formula, system, functional, ¹⁷O hyperfine coupling (A_xx + A_yy + A_zz)/3 [MHz], anisotropic ¹⁷O hyperfine coupling constant b (A∥ = a + 2b) [MHz], atomic spin population (Voronoi partitioning) [electrons]
m-hafnium oxide, "complex formed by a strontium substitutional on hafnium and a carbon substitutional on oxygen, charge -1, spin 1/2, on the O site with 3 Hf at a mean 2.08 Å, about C1 symmetry, nucleus: O with 3 Hf at 2.04 to 2.15 Å, 2.71 Å from the atom with the most spin", PBEsol on HSE06 geometries, -8.41, -4.72, 0.038